| compound | symmetry | system | theory | result |
|---|---|---|---|---|
| K4H3F | Pm-3m | S substituting for F, 1 in 4 | HSE06 | net spin magnetic moment per cell 1 μ_B |
| Au5Ag6Cu | Immm | neutral Ag vacancy (next to 4 Ag, 6 Au and 2 Cu), 36-atom cell | r²SCAN | N(E) within ~0.4 eV of EF 0.255 states/eV per atom |
| Ba2MgGa2As4 | C2/m | - | WC | N(E) within ~0.4 eV of EF 0.147 states/eV per atom |
| intermetallic FeIr₄Rh₃ | C2/m | (010) slab, d_slab = 5.4 Å | GGA-PBEsol | N(E) within ~0.2 eV of EF 1.610 states/eV per atom; degree of spin polarisation around EF -0.89 %; highest spin magnetic moment among all atomic sites 2.914 μ_B |